| crystal | system | functional | remark | E_th (thermochemical, 0 K) [eV] |
|---|---|---|---|---|
| gas-phase dissociative electron attachment e⁻ + InCl2(SMe) → InCl2⁻ + SMe | - | r2SCAN-D4//ωB97X-D3(BJ) | not checked against measurements | -0.55 |
| gas-phase dissociative electron attachment e⁻ + Hf(MeCp)(NMe2) → Hf(NMe2) + MeCp⁻ | - | B2GP-PLYP-D3(BJ)//ωB97X-D3(BJ) | not checked against measurements; a ground state's spin is unsure | 2.56 |
| gas-phase dissociative electron attachment e⁻ + SnH2(NMe2) → SnH(NMe2) + H⁻ | - | r2SCAN-D4//ωB97X-D3(BJ) | not checked against measurements | 0.91 |
| gas-phase ion-pair formation e⁻ + SiH2(vinyl) → SiH(vinyl)⁺ + H⁻ + e⁻ | - | B2GP-PLYP-D3(BJ)//ωB97X-D3(BJ) | not checked against measurements | 10.38 |
| CH3OCHF⁺ formation from gas-phase CHF2OCH3 (e⁻ + CHF2OCH3 → CH3OCHF⁺ + F + 2e⁻) | parent molecule: difluoromethyl methyl ether | PBE0-D3(BJ)//ωB97X-D3(BJ) | - | 12.09 |
| the gas-phase dissociative electron attachment e⁻ + TiCp(OH)3 → TiCp(OH)2 + OH⁻ | - | B2GP-PLYP-D3(BJ)//ωB97X-D3(BJ) | not checked against measurements | 2.37 |
| the gas-phase dissociative electron attachment e⁻ + SiHF2 → SiHF + F⁻ | - | r2SCAN-D4//ωB97X-D3(BJ) | not checked against measurements | 2.21 |
| gas-phase negative ion formation via e⁻ + WCl5(SH) → WCl4(SH)⁻ + Cl | - | PBE0-D3(BJ)//ωB97X-D3(BJ) | not checked against measurements | -1.28 |
| gas-phase dissociative ionization e⁻ + Zn(nPr) → Zn⁺ + nPr + 2 e⁻ | - | PBE0-D3(BJ)//ωB97X-D3(BJ) | not checked against measurements | 9.81 |
| gas-phase ion-pair formation e⁻ + Sn(OH)(dmap) → Sn(OH)⁻ + dmap⁺ (rearranged) + e⁻ | dmap: 1-dimethylamino-2-propoxo | PBE0-D3(BJ)//ωB97X-D3(BJ) | not checked against measurements | 8.01 |
| dissociative electron capture by gaseous SiF(OSiH3) to form the SiF⁻ anion and neutral SiH3O | - | CCSD(T)//ωB97X-D3(BJ) | not checked against measurements | 4.91 |
| polar dissociation of an isolated AuCl(C2H4) molecule to AuCl⁻ and C2H4⁺ by electron impact | - | PBE0-D3(BJ)//ωB97X-D3(BJ) | not checked against measurements | 10.27 |
| the gas-phase dissociative ionization e⁻ + GeF2(OH) → GeF2 + OH⁺ + 2 e⁻ | - | ωB97M-V//ωB97X-D3(BJ) | not checked against measurements | 14.81 |
| gas-phase dissociative electron attachment e⁻ + InMe3(PH3) → InMe3⁻ + PH3 | - | PBE0-D3(BJ)//ωB97X-D3(BJ) | not checked against measurements | 0.09 |
| gas-phase dissociative electron attachment e⁻ + MeOH → CH2OH⁻ + H | parent molecule: methanol | B2GP-PLYP-D3(BJ)//ωB97X-D3(BJ) | not checked against measurements | 4.30 |
| O⁻ production by DEA to gas-phase PtO3 with PtO2 as the neutral fragment | - | r2SCAN-D4//ωB97X-D3(BJ) | not checked against measurements | 1.62 |